Simulation summary

[r²SCAN+rVV10 shifted to the HSE06 gap] Cs2PtTe2 in Immm: refractive index at 589 nm (along a) = 3.40, refractive index at 589 nm (along b) = 2.80, refractive index at 589 nm (along c) = 2.27
[r2SCAN meta-GGA] orthorhombic Y6Rh5Pd in Cmmm, No. 65: permittivity at 633 nm (ε1) = -5.5, permittivity at 633 nm (ε2) = 9.2
[r²SCAN+rVV10] monoclinic C8H6AgN3 in P2_1/c, No. 14: energy above hull = 232 meV/atom, cohesive energy = 5.12 eV/atom, density = 2.33 g/cm³
[r²SCAN+rVV10] orthorhombic Rb2Mn3S4 in Ibam, No. 72: hole mass (along a) = 1.6 m_e, hole mass (along b) = 7.6 m_e